At the HSE06 on r2SCAN+rVV10 geometries level, a CuInP2S6-type monolayer of CuBiP2Se6 in its polar form (the polar form is taken with its dipole pointing up, in an applied vertical field D/ε0, positive upward, atoms held fixed, steps are vacuum above minus below, without the applied field's own drop) (remark: not checked against measurements) shows a Δφ (D/ε0 = -2 V/nm) of -827.7 mV, a Δφ (D/ε0 = 0 V/nm) of 288.4 mV and a Δφ (D/ε0 = 2 V/nm) of 1404.4 mV.
At the HSE06 on r2SCAN+rVV10 geometries level, a CuInP2S6-type monolayer of AgBiP2Se6 in its polar form (the polar form is taken with its dipole pointing up, in an applied vertical field D/ε0, positive upward, atoms held fixed, steps are vacuum above minus below, without the applied field's own drop) (remark: not checked against measurements) shows a Δφ (D/ε0 = -2 V/nm) of -1027.1 mV, a Δφ (D/ε0 = 0 V/nm) of 83.6 mV and a Δφ (D/ε0 = 2 V/nm) of 1194.1 mV.